Computed values

[DFT-r2SCAN] SnSrBaO4 (Cmcm): ΔH_mix relative to Ba2SnO4 (I4/mmm) and Sr2SnO4 (I4/mmm) = 13.43 meV atom⁻¹